Calculated properties

Task: estimate the r2SCAN+rVV10 result for a bcc W(110)/cubic CuI(100) stack.
Answer: shortest interatomic distance across the interface 2.55 angstrom and interface dipole Δ -0.0959 eV

Q: What does r2SCAN+rVV10 give for Fm-3m Ag(100) on C2/m BiS2(10-1)?
A: The shortest interatomic distance across the interface is 2.54 angstrom and the interface dipole Δ is -0.757 eV.

Q: What does r2SCAN+rVV10 give for Pnma CaTiO3(010) on F-43m GaP(100), fit 2?
A: The work of separation is 1.36 J/m^2, the shortest interatomic distance across the interface is 1.87 angstrom and the interface dipole Δ is -0.324 eV.

Q: What does r2SCAN+rVV10 with HSE06 band edges give for cubic CdSe(110) on Ba2ZrO4(001)?
A: The valence band discontinuity ΔEv (positive if higher in CdSe) is 0.648 eV and the conduction band discontinuity ΔEc (positive if higher in CdSe) is -2.57 eV.

Q: What does r2SCAN+rVV10 give for a LaNi2(100)/Cu2WS4(001) stack (remark: this method failed a lab check: work of separation)?
A: The work of separation is 1.78 J/m^2.

Task: estimate the r2SCAN+rVV10 result for a ScNi2(111)/SnWO4(010) stack (remark: this method failed a lab check: work of separation).
Answer: work of separation 3.16 J/m^2

Task: estimate the r2SCAN+rVV10 with HSE06 band edges result for I4/mmm HfH2(101) on P-4m2 AlGaAs2(100) [zincblende (110)], fit 3 (remark: this method failed a lab check: a barrier's change between two metals on one substrate).
Answer: φBn 0.771 eV and φBp 0.979 eV

Task: estimate the r2SCAN+rVV10 with HSE06 band edges result for ZnTe(110) on BaO2H2(001).
Answer: valence band discontinuity ΔEv (positive if higher in ZnTe) 1.75 eV and conduction band discontinuity ΔEc (positive if higher in ZnTe) -2.69 eV

Q: What does r2SCAN+rVV10 give for a NbB2(10-11)/HfN(100) stack?
A: The work of separation is 2.34 J/m^2, the shortest interatomic distance across the interface is 2.38 angstrom and the contact potential difference Φ(NbB2) − Φ(HfN) is 2.24 eV.

Q: What does r2SCAN+rVV10 with HSE06 band edges give for the PtSSe/WSe2 vdW heterojunction?
A: The conduction band discontinuity ΔEc (positive if higher in PtSSe) is -0.336 eV.

Task: estimate the r2SCAN+rVV10 result for a Tm(10-10)/BaTe(100) stack (remark: this method failed a lab check: work of separation).
Answer: work of separation 0.831 J/m^2

Q: What does r2SCAN+rVV10 give for a SrSiO3(11-1)/Gd2Sn2O7(110) stack?
A: The work of separation is 1.10 J/m^2, the shortest interatomic distance across the interface is 2.13 angstrom and the interface dipole Δ is -0.226 eV.